When [Ir(H$_2$O)$_6$]^3+ + NH$_3$ <=> [Ir(NH$_3$)(H$_2$O)$_5$]^3+ + H$_2$O (aqueous) is calculated with DLPNO-CCSD(T)/CBS//B3LYP-D4 plus ωB97M-V/SMD solvation with no outer waters (remark: the same calculation in ωB97M-V/SMD missed its lab check; the method's mean absolute error on like measurements is 9.5 log units), the log10 of the complex formation constant at 25 °C is 16.3. When [Au(H$_2$O)$_4$]³⁺(aq) + CH$_2$N$_5$⁻(aq) ⇌ [Au(CH$_3$N$_5$)(OH)(H$_2$O)$_2$]²⁺(aq) + H$_2$O (ligand, in any protonation state: 5-aminotetrazolate) is calculated with r2SCAN-D4/SMD//B3LYP-D4 with no outer waters (remark: the same calculation in ωB97M-V/SMD missed its lab check; the method's mean absolute error on like measurements is 8.8 log units), the log10 of the complex formation constant at 25 °C is 40.8. When the aqueous equilibrium [LaF4(H2O)3]⁻ + F⁻ ⇌ [LaF5]²⁻ + 3 H2O is calculated with ωB97M-V/C-PCM//B3LYP-D4 with no outer waters (remark: the same calculation in ωB97M-V/SMD missed its lab check), the log10 of the complex formation constant at 25 °C is 10.8. We ran ωB97M-V/SMD//B3LYP-D4 with 12 explicit outer waters on the displacement of one H$_2$O from [Zn(H$_2$O)$_6$]²⁺(aq) by C$_6$H$_4$N$_3$⁻(aq) to form [Zn(C$_6$H$_4$N$_3$)(H$_2$O)$_5$]⁺(aq) (ligand, in any protonation state: benzotriazole) (remark: this method missed its lab check; the method's mean absolute error on like measurements is 1.8 log units) and found that its log10 of the complex formation constant at 25 °C is 4.1 and its standard Gibbs free energy of reaction at 25 °C is -23.1 kJ mol⁻¹.